monoclinic intermetallic Nb6Mo (C2/m) by r²SCAN → single-crystal elastic constant C46 4.0 GPa
orthorhombic intermetallic Pd5Bi2 (Cccm) by r²SCAN → perceptual lightness L* 83, CIELAB a* -1, CIELAB yellow-blue coordinate b* 4, CIELAB chroma 4
YMn2AlC (Cmcm) by r²SCAN → minimum manganese–carbon bond distance d_min 1.86 Å, minimum manganese–aluminum bond distance d_min 2.49 Å, minimum yttrium–carbon bond distance d_min 2.69 Å
monoclinic NaNp2F8 (sodium neptunium fluoride) (C2/m) by r2SCAN+U → mean Bader charge on sodium atoms 0.92 e, mean Bader charge on neptunium atoms 2.65 e, mean Bader charge on fluorine atoms -0.78 e
orthorhombic BaSrMnTe3 (barium strontium manganese telluride) (Pnma) by r2SCAN+rVV10 → average volume per atom 34.6 Å³ per atom
monoclinic C13H12BrF3O2 (P21) by r2SCAN+rVV10 → electron effective mass 13.00 mₑ
monoclinic C6H6Li2O6 (C2/m) by r2SCAN+rVV10 → mean Bader charge on lithium atoms 0.90 e, mean Bader charge on hydrogen atoms 0.44 e, mean Bader charge on carbon atoms 0.54 e, mean Bader charge on oxygen atoms -1.28 e
triclinic FFeO4Se (P-1) by r2SCAN+U shifted to the HSE06 gap → refractive index in the long-wavelength limit 1.81, optical dielectric constant 3.28, refractive index at a wavelength of 589 nm 1.86, long-wavelength birefringence 0.050, 589 nm birefringence 0.065, Abbe number Vd 23
HfZr2N3 (P-3m1) by r²SCAN → mean Bader charge on hafnium atoms 2.12 e, mean Bader charge on zirconium atoms 1.93 e, mean Bader charge on nitrogen atoms -1.99 e
monoclinic Ca2SnGe (calcium tin germanide) (P21/m) by r²SCAN → ωp 2.93 eV, rms electron group velocity at EF 4.90 ×10⁵ m/s, bulk resistivity × electron mean free path 30.9 ×10⁻¹⁶ Ω m², lowest Drude plasma frequency 2.24 eV, largest principal value of ωp 3.25 eV, resistivity × MFP along the best axis 23.9 ×10⁻¹⁶ Ω m²
trigonal HfSeTe (P3m1) by r2SCAN+rVV10 → density of electronic states at εF 0.032 per eV per atom
tetragonal intermetallic HfIrAuZn (I-4m2) by r²SCAN → imaginary dielectric function ε2 (interband only) at 0.5 eV 59, imaginary dielectric function ε2 (interband only) at 0.75 eV 45, imaginary dielectric function ε2 (interband only) at 1 eV 40, imaginary dielectric function ε2 (interband only) at 1.25 eV 34, imaginary dielectric function ε2 (interband only) at 1.5 eV 32, imaginary dielectric function ε2 (interband only) at 2 eV 25
trigonal RbHoSnI6 (rubidium holmium tin iodide) (P312) by r2SCAN+rVV10 shifted to the HSE06 gap (remark: 4f levels left out) → direct absorption onset at α = 1 μm⁻¹ 3.55 eV, calculated offset of the absorption onset above the band gap 0.00 eV, direct absorption onset at α = 10 μm⁻¹ 3.62 eV, direct-transition absorption coefficient α(589 nm) 0.00 per μm, ideal solar cell efficiency for a 0.5 μm thick absorber with direct absorption only 1.1 %
CuAl2-type RhZr2 by r²SCAN → electric field gradient Vzz at Zr 8.70 ×10²¹ V/m², EFG asymmetry parameter η at the Zr site 0.82, magnitude of e²qQ/h at the Zr site 37.0 MHz, highest nuclear quadrupole resonance frequency of zirconium 10.1 MHz, electric field gradient Vzz at Rh -8.75 ×10²¹ V/m², EFG asymmetry parameter η at the Rh site 0.00
antiperovskite BrORb3 by r2SCAN+rVV10 → mean Bader charge on rubidium atoms 0.79 e, mean Bader charge on oxygen atoms -1.52 e, mean Bader charge on bromine atoms -0.85 e
tetragonal intermetallic CaLaCu (I4mm) by r2SCAN+rVV10 → perceptual lightness L* 81, CIELAB a* -1, CIELAB yellow-blue coordinate b* 6, CIELAB chroma 6